compound; symmetry; case; method; remark; result; observed
Pd12 V1 Y3; P4/mmm; neutral interstitial B (B_i), supercell size: 32 atoms, reference: pure elements; r²SCAN; -; formation energy -1.42 eV; -
La4 Sb1 Se3; Pmmm; -; r²SCAN; -; volume 30.2 Å³/atom; -
C2 N1 Zr6; P42/mnm; -; PET-OMAD-S (machine-learned potential); -; volume 16.3 Å³/atom; -
La5 Ru1 Te4; I4/m; -; r2SCAN+SOC; -; density of states within about 0.2 eV of the Fermi level 0.769 states/eV per atom; -
Cr1 Mg6 Mn1 O8; P4/mmm; neutral native O interstitial (O_i), 32-atom supercell; r²SCAN; -; largest shift of a host atom 0.487 Å; -
CsAcSSe; R3m; (11-20) surface, 6.7 Å film; sX-LDA; -; calculated band gap 2.24 eV; -
Co7 Cu4 Ru3; P3m1; -; GGA-PBEsol; -; "lattice constant a 2.557 Å; lattice constant c 28.41 Å"; -
Ge3Sb2SeTe5; P1; Al substituting for Ge (site 2 of 3), 1 in 9; LDA; doubtful: it includes the strain energy of another functional's geometry; substitution energy -0.47 eV; -
Hf1 Se6 Sn2; R-3; Sb dopant on a Se site (Sb_Se), 1 in every 24 substituted; rVV10; doubtful: the cell isn't fully relaxed; substitution energy 0.09 eV; -
(100)-oriented La1 Mg2 Zn4 surface; I4/mmm; film 3.5 angstroms in thickness; GGA-PBEsol; -; work function 4.01 eV; -
(100)-oriented Ge1 S1 Se1 Sn1 surface; Pmmn; film 4.0 angstroms in thickness; PET-OMat-S (machine-learned potential); -; surface energy 0.14 J/m2; -
Ba1 In4 P4 Sr3; I4mm; -; SCAN+rVV10; -; density of states within about 0.4 eV of the Fermi level 0.269 states/eV per atom; -
Zr5Al4; P63/mcm; In substituting for Al (13-fold site), 1 in 16; r²SCAN; -; density of states within about 0.4 eV of the Fermi level 0.800 states/eV per atom; -
(100)-oriented K1 Na2 P1 surface; Pmmn; film 4.9 angstroms in thickness; HSE; -; surface energy 0.35 J/m2; -
La2 S1 Te2; Cmc21; -; HSE; -; calculated smallest direct gap 1.881 eV; -
Ag7 Ni1; Fm-3m; Cu dopant on an Ag site (Cu_Ag) (next to 12 Ag), 1 in every 28 substituted; r2SCAN+rVV10; -; substitution energy 0.27 eV; -
(100)-oriented As1 Ba1 Ca1 Cd1 P1 surface; Cmc21; film 8.7 angstroms in thickness; GGA-PBEsol; -; surface energy 0.90 J/m2; -
Au2 Bi2 K3 Na1; Pm; -; PET-OMat-S (machine-learned potential); -; bulk modulus 17 GPa; -
(11-20)-oriented Ga2 Pd1 Sc4 Zn1 surface; R-3m; film 4.7 angstroms in thickness; GGA-PBEsol; -; surface energy 1.39 J/m2; -
In6 N2 P1 Ti6; C2/m; -; PET-OMAD-S (machine-learned potential); -; bulk modulus 101 GPa; -
(100)-oriented Ca1 Y1 Zn4 surface; Immm; film 6.6 angstroms in thickness; LDA; -; density of states within about 0.2 eV of the Fermi level 0.865 states/eV per atom; -
(11-20)-oriented As1 Cu1 Mg1 surface; P3m1; film 4.1 angstroms in thickness; HSE12s; doubtful: it includes the strain energy of another functional's geometry; surface energy 0.72 J/m2; -
Ba1 Ni1 P2 Ti1; I-4m2; neutral Ni-on-Ti antisite (Ni_Ti), 25-atom supercell; LDA; doubtful; "net spin moment of the cell 0.326 μB; largest spin moment on one atom 0.061 μB"; -
HgPtCl6; C2/m; -; rVV10; -; calculated smallest direct gap 1.165 eV; -
(110)-oriented Pb1 Sr3 Te4 surface; P4/mmm; film 16.4 angstroms in thickness; N12-SX; -; calculated band gap 2.00 eV; -
(001)-oriented Ba1 Pd1 Sn1 surface; P213; film 14.2 angstroms in thickness; r²SCAN; -; work function 3.34 eV; -
Ge3 Se5 Sn3 Te1; P3m1; Bi dopant on a Sn site (Bi_Sn) (site 2 of 3), 1 in every 9 substituted; GGA-PBEsol; -; calculated gap between filled and empty levels 0.000 eV; -
Ag4 Au1 In1; Cmmm; -; LDA; -; density of states within about 0.2 eV of the Fermi level 0.286 states/eV per atom; -
Ag1 Bi1 Br6 Cs2; Fm-3m; -; GGA-PBEsol; -; calculated band gap 1.10 eV; band gap 2.19 eV (elpasolite (double perovskite), powder, indirect)
Co3 Rh1 Sb12; R-3; neutral Sb-on-Co antisite (Sb_Co), 32-atom supercell; GGA-PBEsol; -; calculated gap between filled and empty levels 0.000 eV; -
Al3 Cu1 Ti2; R-3m; neutral Cu vacancy (V_Cu), supercell size: 48 atoms, reference: pure elements; r²SCAN; -; formation energy 1.96 eV; -
S8 Sc6 Zr1; Fm-3m; Se dopant on a S site (Se_S) (6-fold site), 1 in every 32 substituted; GGA-PBEsol; doubtful; substitution energy 0.80 eV; -